{"formula": "Ba2Hf3O8", "sg": "C2/m", "case": "P substituting for O (site 1 of 3), 1 in 16", "xc": "PBEsol", "net spin moment of the cell [μB]": 0.998, "largest spin moment on one atom [μB]": 0.306}
{"formula": "Rb2MgMnF6", "sg": "P4/mmm", "case": "neutral rubidium vacancy defect, 30-atom host supercell", "xc": "r²SCAN", "remark": "not the ground state", "net spin moment of the cell [μB]": 14, "largest spin moment on one atom [μB]": 4.256}
{"formula": "calcite-type ytterbium borate", "case": "silicon dopant on a boron site, substitution level 1/8", "xc": "SOGGA11", "remark": "4f levels left out; 4f moments left out", "net spin moment of the cell [μB]": 1, "largest spin moment on one atom [μB]": 0.246}
{"formula": "ZnGa2SnN4", "sg": "Pmm2", "case": "neutral interstitial nitrogen, 32-atom host supercell", "xc": "r²SCAN+rVV10", "net spin moment of the cell [μB]": 1.031, "largest spin moment on one atom [μB]": 0.237}
{"formula": "CaV2O6 (calcium metavanadate)", "sg": "C2/m", "case": "tellurium dopant on a vanadium site, Te doping level: 16.7%", "xc": "PBEsol", "net spin moment of the cell [μB]": 0.999, "largest spin moment on one atom [μB]": 0.149}
{"formula": "Ga3AlP4", "sg": "P3m1", "case": "neutral Ga-on-P antisite (site 3 of 8), 48-atom cell", "xc": "LDA", "remark": "doubtful", "net spin moment of the cell [μB]": 0.000}
{"formula": "Sr3MnN3", "sg": "Cmcm", "case": "neutral strontium vacancy defect (site 2 of 2), 28-atom host supercell", "xc": "r²SCAN+rVV10", "net spin moment of the cell [μB]": 0.001, "largest spin moment on one atom [μB]": 1.430}
{"formula": "ordered In0.5Al0.5I2", "sg": "P2_1/m", "case": "neutral indium vacancy defect, 24-atom host supercell", "xc": "LDA", "net spin moment of the cell [μB]": 1.002, "largest spin moment on one atom [μB]": 0.252}